Relaxed structures from a DFT study of Zr substituting for Hf at the (011) twin boundary in monoclinic HfO2

They can include metastable forms and reference structures, such as a clean host or a free molecule. Learned potentials proposed many of the starting structures, and made any amorphous part.

A periodic cell (108 Hf and 216 O atoms), relaxed in r2SCAN:
324
Lattice="9.3556 -7.3571 0 5.9847 7.3571 0 -0.0218 0.1695 32.8333" pbc="T T T"
O 5.771 -2.644 0.166
O 10.884 -2.644 0.168
O 6.642 4.712 0.167
Hf 8.844 -5.69 0.509
O 8.15 -3.582 0.503
O 2.848 0.265 0.477
O 7.962 0.265 0.478
O 13.076 0.265 0.477
Hf 4.6 1.667 0.511
Hf 9.715 1.668 0.509
O 3.907 3.774 0.504
O 9.021 3.775 0.502
Hf 4.147 -1.552 0.702
Hf 9.261 -1.551 0.704
Hf 5.019 5.806 0.703
O 10.565 -5.105 1.373
O 6.323 2.251 1.372
O 11.439 2.252 1.369
O 5.131 -0.056 1.74
O 10.247 -0.054 1.738
O 6.003 7.302 1.739
Hf 6.602 -3.471 2.012
Hf 11.714 -3.471 2.014
Hf 7.473 3.886 2.012
O 2.528 -1.543 2.251
O 7.641 -1.543 2.251
O 12.756 -1.543 2.252
O 7.738 -5.326 2.418
Hf 1.885 0.49 2.399
Hf 6.998 0.491 2.4
Hf 12.114 0.491 2.398
O 3.495 2.03 2.418
O 8.609 2.031 2.416
O 4.827 -2.582 2.522
O 9.942 -2.578 2.525
O 5.699 4.777 2.525
O 10.163 -6.108 3.966
O 7.234 -3.406 4.046
O 12.346 -3.407 4.047
O 5.921 1.25 3.966
O 11.038 1.253 3.963
O 8.105 3.95 4.046
Hf 3.723 -1.916 4.104
Hf 8.833 -1.915 4.106
Hf 4.592 5.44 4.106
O 3.055 0.12 4.204
O 8.17 0.122 4.203
O 13.283 0.122 4.206
Hf 8.376 -5.274 4.467
Hf 4.132 2.08 4.467
Hf 9.248 2.085 4.465
O 5.463 -1.325 5.02
O 10.57 -1.323 5.032
O 6.328 6.033 5.029
O 9.522 -3.681 5.076
O 5.278 3.674 5.08
O 10.396 3.679 5.078
Hf 1.486 0.245 5.709
Hf 6.599 0.245 5.71
Hf 11.71 0.248 5.705
O 6.813 -5.163 5.969
Hf 6.174 -3.121 5.977
Hf 11.281 -3.127 5.976
O 2.568 2.188 5.964
O 7.679 2.186 5.961
Hf 7.041 4.231 5.975
O 2.623 -1.642 6.089
O 7.738 -1.638 6.094
O 12.849 -1.643 6.091
O 9.09 -6.209 6.278
O 4.839 1.134 6.274
O 9.959 1.154 6.268
O 5.028 -2.49 7.549
O 10.124 -2.515 7.557
O 5.896 4.856 7.554
O 2.127 0.292 7.739
O 7.241 0.289 7.743
O 12.357 0.29 7.732
Hf 7.941 -5.583 7.842
Hf 3.698 1.769 7.844
Hf 8.807 1.774 7.835
O 7.314 -3.534 7.885
O 12.412 -3.542 7.867
O 8.17 3.815 7.866
Hf 3.266 -1.6 8.109
Hf 8.382 -1.587 8.123
Hf 13.502 -1.604 8.107
O 9.543 -0.016 8.748
O 9.674 -5.009 8.79
O 4.406 -0.03 8.8
O 14.639 -0.031 8.786
O 5.46 2.321 8.751
O 10.561 2.335 8.761
Hf 10.849 -3.434 9.35
Hf 5.727 -3.432 9.352
Hf 6.606 3.91 9.358
O 6.811 -1.482 9.624
O 11.93 -1.476 9.623
O 7.67 5.87 9.617
Hf 1.036 0.553 9.714
Hf 6.144 0.552 9.716
Hf 11.269 0.558 9.677
O 6.867 -5.316 9.773
O 2.632 2.05 9.782
O 7.751 2.036 9.789
O 3.945 -2.593 9.856
O 9.148 -2.455 9.931
O 4.813 4.742 9.864
O 9.267 -6.196 11.296
O 10.119 1.094 11.301
O 5.033 1.209 11.306
O 6.364 -3.386 11.393
O 11.461 -3.388 11.412
Hf 2.847 -1.876 11.418
Hf 13.098 -1.873 11.424
O 7.225 3.951 11.411
Hf 7.93 -1.886 11.458
O 2.223 0.165 11.566
O 7.318 0.163 11.589
O 12.44 0.166 11.567
Hf 7.511 -5.261 11.79
Hf 3.268 2.085 11.808
Hf 8.362 2.078 11.822
O 4.684 -1.323 12.129
O 5.583 6.021 12.118
O 8.68 -3.686 12.333
O 9.525 3.698 12.421
O 4.383 3.741 12.481
O 9.605 -1.331 12.641
Hf 0.598 0.175 13.127
Hf 5.695 0.181 13.137
Hf 10.91 0.258 13.105
Hf 10.376 -3.167 13.308
O 6.938 -1.668 13.333
O 12.03 -1.62 13.328
O 1.711 2.168 13.306
O 6.841 2.22 13.325
O 11.944 2.24 13.306
Hf 6.128 4.309 13.343
O 7.878 5.713 13.347
Hf 5.212 -3.035 13.367
O 8.32 -6.1 13.638
O 4.088 1.283 13.665
O 9.238 1.251 13.699
O 4.653 -1.263 14.593
O 5.532 6.072 14.579
Hf 7.221 -5.298 15.1
O 8.965 -3.558 15.066
O 6.437 -3.371 15.142
O 11.551 -3.366 15.064
Hf 7.837 -1.713 15.133
Hf 12.984 -1.728 15.116
O 12 0.277 15.127
Hf 2.974 2.066 15.13
Hf 8.084 2.056 15.114
O 7.311 3.986 15.124
Hf 2.765 -1.722 15.162
O 1.766 0.279 15.194
O 6.862 0.281 15.155
O 4.703 3.785 15.307
O 9.838 3.789 15.259
O 9.759 -1.233 15.548
O 8.369 -6.095 16.552
O 4.117 1.264 16.586
O 9.183 1.266 16.613
Hf 10.279 -3.061 16.799
Hf 5.235 -3.206 16.886
O 6.86 -1.659 16.926
O 11.992 -1.725 16.908
Hf 6.078 4.171 16.876
O 7.665 5.672 16.929
O 11.082 -5.105 16.956
O 6.825 2.185 16.989
O 11.949 2.165 16.954
Hf 10.795 0.143 17.068
Hf 0.653 0.225 17.113
Hf 5.767 0.228 17.133
O 4.353 -1.365 17.404
O 5.233 6.004 17.453
O 8.634 -3.691 17.864
O 9.715 -1.372 18.004
O 9.567 3.642 17.992
O 4.497 3.608 18.061
Hf 7.494 -5.313 18.422
Hf 3.253 2.071 18.443
Hf 8.393 2.063 18.461
O 7.299 0.143 18.686
O 12.412 0.136 18.657
O 2.174 0.151 18.652
Hf 2.81 -1.9 18.764
Hf 7.945 -1.902 18.824
Hf 13.014 -1.909 18.771
O 6.324 -3.382 18.852
O 11.478 -3.39 18.883
O 7.23 4 18.87
O 9.194 -6.36 18.955
O 4.928 0.921 18.968
O 10.097 1.069 18.955
O 4.074 -2.323 20.297
O 4.943 5.053 20.308
O 9.089 -2.491 20.388
Hf 11.261 0.576 20.521
O 2.617 2.021 20.475
O 7.721 2.042 20.478
O 12.854 2.041 20.46
Hf 1.032 0.576 20.558
Hf 6.149 0.576 20.561
O 7.696 5.915 20.648
O 11.913 -1.456 20.652
O 6.81 -1.45 20.666
Hf 5.72 -3.414 20.883
Hf 10.835 -3.421 20.885
Hf 6.58 3.957 20.883
O 5.356 2.399 21.322
O 10.491 2.39 21.35
O 9.634 -4.986 21.379
O 4.492 0.02 21.65
O 9.573 0.008 21.574
O 14.708 0.02 21.632
Hf 3.275 -1.531 22.118
Hf 8.389 -1.545 22.139
Hf 13.49 -1.528 22.114
O 8.158 3.871 22.347
Hf 7.943 -5.521 22.423
O 7.275 -3.495 22.373
Hf 3.702 1.84 22.424
Hf 8.818 1.837 22.413
O 3.053 3.869 22.357
O 2.141 0.373 22.537
O 7.254 0.378 22.54
O 12.362 0.375 22.529
O 4.929 -2.601 22.701
O 10.068 -2.574 22.717
O 5.802 4.763 22.704
O 9.168 -5.953 23.99
O 4.938 1.421 23.983
O 10.038 1.39 23.977
O 2.613 -1.57 24.151
O 7.726 -1.573 24.16
O 12.843 -1.565 24.154
O 6.814 -5.068 24.348
Hf 6.158 -3.034 24.258
Hf 11.282 -3.029 24.264
O 2.577 2.295 24.344
O 7.692 2.299 24.339
Hf 7.034 4.328 24.254
Hf 1.476 0.339 24.561
Hf 6.591 0.34 24.56
Hf 11.707 0.337 24.558
O 5.368 -1.211 25.019
O 10.491 -1.213 25.04
O 6.245 6.145 25.027
O 9.631 -3.585 25.383
O 5.391 3.774 25.385
O 10.497 3.77 25.378
Hf 8.395 -5.137 25.8
Hf 4.156 2.223 25.799
Hf 9.266 2.218 25.795
O 3.044 0.267 26.025
O 8.156 0.266 26.026
O 13.272 0.266 26.03
Hf 8.831 -1.751 26.123
Hf 3.716 -1.75 26.118
Hf 4.59 5.609 26.122
O 7.255 -3.21 26.213
O 12.374 -3.209 26.216
O 8.128 4.149 26.212
O 10.019 -6.259 26.39
O 5.776 1.097 26.389
O 10.892 1.102 26.386
O 4.95 -2.047 27.712
O 10.062 -2.05 27.718
O 5.822 5.313 27.716
O 7.759 -5.171 27.812
O 3.517 2.186 27.811
O 8.629 2.186 27.807
Hf 1.958 0.742 27.91
Hf 7.071 0.742 27.91
Hf 12.184 0.742 27.909
O 2.58 -1.311 28.016
O 7.694 -1.312 28.017
O 12.806 -1.312 28.019
Hf 6.587 -3.204 28.222
Hf 11.701 -3.204 28.224
Hf 7.458 4.154 28.22
O 10.491 -4.774 28.599
O 6.247 2.584 28.596
O 11.36 2.584 28.596
O 0.511 0.203 29.366
O 5.624 0.203 29.363
O 10.736 0.203 29.362
Hf 4.108 -1.382 29.57
Hf 9.222 -1.382 29.573
Hf 4.98 5.976 29.573
O 8.134 -3.355 29.68
O 3.132 0.518 29.731
O 8.244 0.519 29.73
O 13.358 0.518 29.731
O 3.893 4.002 29.68
O 9.005 4.002 29.677
Hf 8.903 -5.324 29.809
Hf 4.662 2.032 29.809
Hf 9.775 2.033 29.808
O 5.736 -2.448 30.092
O 10.851 -2.448 30.095
O 6.608 4.909 30.092
O 10.275 -4.961 31.359
O 6.035 2.397 31.355
O 11.148 2.397 31.355
O 7.665 -5.178 31.548
O 2.971 -1.462 31.469
O 8.083 -1.461 31.47
O 13.197 -1.461 31.471
Hf 1.957 0.536 31.485
Hf 7.071 0.536 31.486
Hf 12.184 0.536 31.486
O 3.423 2.179 31.548
O 8.537 2.179 31.548
Hf 6.878 -3.254 31.562
Hf 11.992 -3.254 31.564
Hf 7.749 4.103 31.562
O 0.082 0.092 32.11
O 5.195 0.094 32.111
O 10.309 0.092 32.109

A periodic cell (107 Hf, 216 O and 1 Zr atoms), relaxed in r2SCAN:
324
Lattice="9.3556 -7.3571 0 5.9847 7.3571 0 -0.0218 0.1695 32.8333" pbc="T T T"
O 9.645 -6.736 0.232
O 5.402 0.621 0.232
O 10.516 0.621 0.232
O 5.948 -1.961 1.119
O 11.062 -1.961 1.119
O 6.82 5.396 1.119
O 3.03 0.944 1.436
O 8.143 0.944 1.436
O 13.257 0.944 1.436
Hf 9.016 -5.006 1.48
O 8.326 -2.898 1.459
Hf 4.774 2.351 1.48
Hf 9.887 2.351 1.48
O 4.084 4.459 1.459
O 9.197 4.459 1.459
Hf 4.325 -0.871 1.663
Hf 9.439 -0.871 1.663
Hf 14.552 -0.871 1.663
O 10.748 -4.427 2.321
O 6.506 2.93 2.322
O 11.619 2.93 2.322
O 9.552 -6.734 2.698
O 5.31 0.623 2.698
O 10.424 0.623 2.698
Hf 6.78 -2.789 2.972
Hf 11.894 -2.789 2.972
Hf 7.652 4.568 2.972
O 2.706 -0.864 3.209
O 7.82 -0.864 3.209
O 12.933 -0.864 3.209
O 7.917 -4.648 3.373
Hf 2.063 1.169 3.36
Hf 7.177 1.169 3.36
Hf 12.29 1.169 3.36
O 3.675 2.709 3.373
O 8.788 2.709 3.373
O 5.005 -1.904 3.479
O 10.118 -1.904 3.478
O 5.876 5.453 3.479
O 10.345 -5.426 4.923
O 6.103 1.932 4.923
O 11.216 1.932 4.923
O 7.414 -2.731 5.002
O 12.527 -2.731 5.002
O 8.285 4.626 5.002
Hf 3.902 -1.238 5.068
Hf 9.015 -1.237 5.068
Hf 14.129 -1.237 5.069
O 3.236 0.799 5.16
O 8.349 0.799 5.16
O 13.463 0.799 5.16
Hf 8.556 -4.598 5.429
Hf 4.313 2.759 5.43
Hf 9.427 2.759 5.429
O 4.586 -3.004 6.042
O 9.7 -3.004 6.042
O 5.643 -0.648 5.977
O 10.757 -0.648 5.977
O 5.458 4.353 6.042
O 6.514 6.709 5.978
Hf 1.666 0.924 6.672
Hf 6.78 0.924 6.672
Hf 11.893 0.924 6.672
O 6.99 -4.492 6.922
Hf 6.352 -2.447 6.936
Hf 11.466 -2.447 6.936
O 2.747 2.865 6.922
O 7.861 2.865 6.922
Hf 7.223 4.91 6.937
O 2.806 -0.963 7.046
O 7.919 -0.963 7.046
O 13.033 -0.963 7.046
O 9.261 -5.546 7.231
O 5.019 1.811 7.231
O 10.132 1.811 7.231
O 5.213 -1.808 8.512
O 10.326 -1.807 8.511
O 6.084 5.55 8.512
O 2.312 0.965 8.697
O 7.426 0.966 8.697
O 12.539 0.966 8.697
Hf 8.122 -4.906 8.807
O 7.484 -2.861 8.822
O 12.598 -2.862 8.822
Hf 3.879 2.45 8.807
Hf 8.992 2.451 8.807
O 8.355 4.496 8.822
Hf 3.452 -0.921 9.071
Hf 8.566 -0.921 9.071
Hf 13.679 -0.921 9.072
O 9.886 -4.35 9.703
O 5.645 3.008 9.702
O 10.758 3.007 9.701
O 8.831 -6.706 9.764
O 4.59 0.651 9.765
O 9.701 0.652 9.765
Hf 5.917 -2.755 10.314
Hf 11.033 -2.756 10.314
Hf 6.79 4.603 10.315
O 1.883 -0.796 10.584
O 6.995 -0.796 10.583
O 12.109 -0.795 10.583
O 7.059 -4.624 10.741
Hf 1.216 1.24 10.675
Hf 6.33 1.242 10.675
Hf 11.442 1.24 10.674
O 2.818 2.73 10.739
O 7.931 2.735 10.741
O 4.129 -1.927 10.821
O 9.245 -1.925 10.821
O 5.002 5.431 10.821
O 9.467 -5.453 12.265
O 5.228 1.907 12.265
O 10.34 1.908 12.264
O 6.554 -2.707 12.37
O 11.681 -2.709 12.361
Hf 3.056 -1.166 12.385
Hf 8.165 -1.165 12.381
Hf 13.279 -1.169 12.385
O 7.43 4.652 12.371
O 2.412 0.866 12.534
O 7.526 0.868 12.535
O 12.637 0.866 12.535
Hf 7.688 -4.57 12.769
Hf 3.452 2.792 12.771
Hf 8.565 2.795 12.772
O 4.923 -0.62 13.049
O 5.792 6.735 13.05
O 10.028 -0.615 13.051
O 8.834 -2.93 13.412
O 4.598 4.429 13.424
O 9.713 4.432 13.423
Hf 0.793 0.873 14.081
Hf 5.909 0.875 14.08
Hf 11.019 0.876 14.083
O 6.147 -4.456 14.286
O 11.267 -4.468 14.288
Zr 10.557 -2.351 14.282
Hf 5.458 -2.347 14.268
O 2.091 -0.939 14.31
O 7.207 -0.941 14.311
O 12.321 -0.933 14.314
O 7.021 2.903 14.287
Hf 6.327 5.01 14.271
O 8.528 -5.389 14.626
O 4.29 1.964 14.627
O 9.398 1.97 14.624
O 4.835 -0.616 15.515
O 9.946 -0.589 15.525
O 5.707 6.749 15.516
Hf 7.396 -4.616 16.062
O 6.603 -2.692 16.072
O 11.724 -2.695 16.084
Hf 2.957 -1.05 16.133
Hf 8.069 -1.042 16.137
Hf 13.188 -1.049 16.135
Hf 3.16 2.74 16.063
Hf 8.273 2.747 16.063
O 7.474 4.667 16.071
O 1.952 0.947 16.165
O 7.062 0.951 16.161
O 12.179 0.952 16.163
O 3.983 -2.916 16.291
O 9.105 -2.902 16.282
O 4.863 4.445 16.284
O 8.542 -5.418 17.538
O 4.299 1.936 17.54
O 9.41 1.935 17.54
Hf 5.37 -2.545 17.815
Hf 10.486 -2.545 17.82
Hf 6.242 4.812 17.815
O 1.794 -1.036 17.898
O 6.908 -1.034 17.898
O 12.02 -1.032 17.898
O 6.144 -4.512 17.954
O 11.257 -4.514 17.955
O 7.017 2.846 17.953
Hf 0.815 0.867 18.056
Hf 5.928 0.868 18.058
Hf 11.04 0.867 18.055
O 4.417 -0.716 18.273
O 9.531 -0.717 18.276
O 14.643 -0.716 18.27
O 8.909 -3.098 19.044
O 4.666 4.26 19.044
O 9.782 4.259 19.047
Hf 7.693 -4.666 19.406
Hf 3.451 2.691 19.407
Hf 8.565 2.692 19.407
O 2.341 0.797 19.615
O 7.454 0.797 19.615
O 12.567 0.798 19.614
Hf 2.968 -1.255 19.719
Hf 8.081 -1.255 19.72
Hf 13.195 -1.254 19.719
O 6.525 -2.699 19.824
O 11.638 -2.698 19.824
O 7.396 4.658 19.825
O 9.323 -5.833 19.918
O 5.082 1.525 19.919
O 10.195 1.525 19.919
O 4.267 -1.598 21.245
O 9.38 -1.6 21.245
O 5.138 5.758 21.244
O 7.021 -4.665 21.419
O 2.779 2.692 21.419
O 7.892 2.692 21.42
Hf 1.206 1.236 21.506
Hf 6.32 1.236 21.507
Hf 11.433 1.236 21.506
O 1.882 -0.779 21.612
O 6.996 -0.779 21.612
O 12.109 -0.779 21.611
Hf 5.881 -2.737 21.83
Hf 10.995 -2.737 21.83
Hf 6.753 4.62 21.83
O 9.754 -4.287 22.23
O 5.511 3.071 22.23
O 10.625 3.071 22.23
O 8.922 -6.66 22.63
O 4.68 0.697 22.631
O 9.793 0.697 22.63
Hf 3.449 -0.85 23.07
Hf 8.563 -0.85 23.07
Hf 13.676 -0.85 23.069
O 7.455 -2.809 23.289
O 12.568 -2.809 23.289
O 8.326 4.548 23.289
Hf 8.121 -4.836 23.375
Hf 3.879 2.521 23.375
Hf 8.992 2.521 23.375
O 2.317 1.064 23.483
O 7.431 1.064 23.483
O 12.544 1.064 23.483
O 5.088 -1.953 23.652
O 10.201 -1.953 23.652
O 5.959 5.404 23.652
O 9.368 -5.229 24.927
O 5.126 2.128 24.927
O 10.239 2.128 24.927
O 2.782 -0.888 25.096
O 7.896 -0.889 25.096
O 13.009 -0.889 25.096
Hf 6.334 -2.346 25.205
Hf 11.448 -2.346 25.205
Hf 7.206 5.011 25.205
O 7.001 -4.373 25.29
O 2.759 2.984 25.29
O 7.872 2.984 25.291
Hf 1.65 1.025 25.51
Hf 6.764 1.025 25.51
Hf 11.877 1.025 25.51
O 5.533 -0.522 25.948
O 10.647 -0.522 25.948
O 6.405 6.835 25.948
O 4.702 -2.896 26.349
O 9.815 -2.896 26.349
O 5.573 4.462 26.349
Hf 8.574 -4.445 26.75
Hf 9.446 2.912 26.75
Hf 4.332 2.912 26.75
O 3.218 0.954 26.967
O 8.331 0.954 26.968
O 13.444 0.954 26.967
Hf 3.894 -1.061 27.073
Hf 9.007 -1.061 27.073
Hf 14.12 -1.061 27.073
O 7.435 -2.516 27.16
O 12.548 -2.516 27.16
O 8.306 4.841 27.159
O 10.189 -5.584 27.334
O 5.946 1.773 27.334
O 11.06 1.773 27.334
O 5.131 -1.349 28.66
O 10.245 -1.349 28.66
O 6.002 6.008 28.66
O 7.931 -4.483 28.755
O 3.689 2.874 28.755
O 8.802 2.874 28.755
Hf 2.132 1.43 28.86
Hf 7.245 1.43 28.86
Hf 12.359 1.43 28.86
O 2.759 -0.622 28.965
O 7.873 -0.622 28.965
O 12.986 -0.622 28.965
Hf 6.762 -2.515 29.173
Hf 11.875 -2.515 29.173
Hf 7.633 4.842 29.173
O 5.544 -4.083 29.529
O 10.657 -4.083 29.529
O 6.415 3.274 29.529
O 0.683 0.891 30.306
O 5.796 0.892 30.307
O 10.91 0.892 30.307
Hf 4.285 -0.691 30.524
Hf 9.398 -0.691 30.524
Hf 14.512 -0.691 30.524
O 8.309 -2.671 30.627
O 4.067 4.686 30.627
O 9.18 4.686 30.627
O 3.305 1.211 30.682
O 8.419 1.211 30.682
O 13.532 1.211 30.682
Hf 9.086 -4.636 30.762
Hf 4.844 2.721 30.762
Hf 9.958 2.721 30.762
O 5.915 -1.759 31.039
O 11.028 -1.759 31.039
O 6.786 5.598 31.039
O 10.479 -4.266 32.283
O 6.237 3.091 32.283
O 11.351 3.091 32.283
O 3.151 -0.775 32.418
O 8.265 -0.775 32.418
O 13.378 -0.775 32.418
Hf 2.142 1.225 32.446
Hf 7.256 1.225 32.446
Hf 12.369 1.225 32.446
O 7.86 -4.492 32.509
Hf 7.054 -2.572 32.515
Hf 12.167 -2.572 32.515
O 3.618 2.865 32.509
O 8.731 2.865 32.509
Hf 7.925 4.785 32.515
